Calculated properties

At the GAM level, RbPN2 (Fd-3m) shows an average volume per atom of 13.3 A^3/atom.
At the DFT (PBEsol) level, Sb2Te5 (Fdd2) shows an average volume per atom of 38.7 A^3/atom.
According to DFT (LDA), Tl2SeSO5 (P1) has an average volume per atom of 17.4 A^3/atom.
According to DFT (r2SCAN), La3GaO (Pm-3m) has an average volume per atom of 25.1 A^3/atom.
At the DFT (r2SCAN) level, AlPS2Te2 (P1) shows an average volume per atom of 28.9 A^3/atom.
According to HSE03, Hf4AsC2S (P-6m2) has an average volume per atom of 15.3 A^3/atom.
According to DFT (r2SCAN), NaCa2BiO (P4/mmm) has an average volume per atom of 21.8 A^3/atom.
According to DFT (PBEsol), LaSeO3F (P-1) (uniaxial strain ε = -1.5% along [001]) has an average volume per atom of 18.9 A^3/atom.